First-principles data

r2SCAN+U+rVV10 predicts that monoclinic VRb3Br7 in #8 has an electron effective mass m* of 2.60 m_0.
DFT-r2SCAN gives Sc5CSe5 in C2/m a Vzz(C) of 1.67 ×10²¹ V/m² and a η of the EFG at C of 0.19.
DFT-HSE06 predicts that hexagonal Ta3SeI7 in #186 has a theoretical Eg^dir of 1.25 eV, a theoretical energy gap including spin-orbit interaction of 1.20 eV and a theoretical lowest direct energy gap with spin–orbit effects of 1.20 eV.
r2SCAN+rVV10 gives Cs2PuBr6 in Fm-3m a modulus of the Pu atomic spin moment with SO coupling of 3.81 Bohr magnetons.